Computed values

r2SCAN+rVV10 gives an O atom (in C4H10GaO3; bonded to O and C) of the adsorbed product of the step O-GaEt2* + O3 → O-GaEt(OOOEt)* (earlier: GaEt3 binds at O-H and loses Et as C2H6) on silanol-terminated SiO<sub>2</sub> (α-cristobalite, (101) face) with 4.9 single ≡Si–OH sites per nm² (coverage 0.61 per nm²) (remark: the product may have lower forms) a bond length O-O of 1.43 Å, a bond length O-C of 1.43 Å and a height above the adsorbate-free surface's top heavy atom of 1.9 Å.